Simulation summary

OFR2 predicts that rhombohedral RhCu5 (space group R32, #155) has a density of states within about 0.2 eV of the Fermi level of 0.461 states/eV per atom.
PET-OMat-S (machine-learned potential) gives tetragonal Sc4Pt3Zn (space group P4/mmm, #123) (+1.6% (001) biaxial strain, out-of-plane dimension fixed) an energy relative to the unstrained cell of 7.509 meV/atom and a mean in-plane stress, positive in tension of 4.008 GPa.